{"formula": "orthorhombic GaAl₂N₃", "sg": "No. 36", "xc": "a calculation of effective masses (r²SCAN on HSE06's structure, without spin-orbit coupling)", "distance from the electrons' edge to the other spin's [eV]": 0.00, "electrons' distance to the next band at their edge [eV]": 1.69, "holes' least distance to the next band, among the states near their edge [eV]": 0.03, "hole mass in the lightest direction [mₑ]": 0.51, "hole mass in the heaviest direction [mₑ]": 2.99, "distance from the holes' edge to the other spin's [eV]": 0.00}
{"formula": "hexagonal BaPb₃O₄", "sg": "No. 190", "xc": "r2SCAN", "distance from the electrons' edge to the other spin's [eV]": 0.00, "electrons' distance to the next band at their edge [eV]": 0.15, "holes' least distance to the next band, among the states near their edge [eV]": 0.00, "hole mass in the lightest direction [mₑ]": 1.17, "hole mass in the heaviest direction [mₑ]": 1.68, "distance from the holes' edge to the other spin's [eV]": 0.00}